{"formula": "RhCo3Ni2Pt6", "sg": "I4/mmm", "xc": "PBEsol+SOC", "calculated bandgap energy [eV]": 0.00}
{"formula": "hexagonal Mo4AlGeC2", "sg": "#187", "xc": "HSEsol", "density of states N(E) averaged over approximately E_F ± 0.2 eV [states/eV per atom]": 0.429}
{"formula": "orthorhombic ordered Zn0.25Hg0.75S0.25Te0.75", "sg": "#25", "xc": "SOGGA", "reflectance at 589 nm [%]": 38.21, "real refractive index (589 nm)": 3.368, "k at 589 nm": 1.650, "real refractive index (193 nm)": 1.367, "k at 193 nm": 2.170}
{"formula": "tetragonal MgPd5Ga2", "sg": "#139", "xc": "PET-MAD-S 1.6 (machine-learned potential)", "enthalpy of formation [eV per atom]": -0.65}